Crystal & Case & Method & Remark & Energy relative to AbBcBbA BaAcAaB stacking [meV per unit cell] & Interlayer distance between facing atomic planes [Å] \\
\hline
antiparallel bilayer of WSi2N4 on MoSi2N4 midway between AbBcBbA BaAcAaB and AbBcBbA CbBaBbC stacking & atomic planes listed from the bottom, A/B/C for anions, layers strained to share one in-plane unit cell & rev-vdW-DF2 & not checked against measurements; sensitive to the choice of valence shells & 31.80 & 3.087 \\
antiparallel bilayer of MoSi2N4 with its upper layer shifted 5/12 of the cell's long diagonal from AbBcBbA AcCbCcA stacking & sites lettered from the bottom, anions in capitals, AbBcBbA BaAcAaB is at 1/3 & r2SCAN+rVV10 & not checked against measurements & 13.95 & 2.976 \\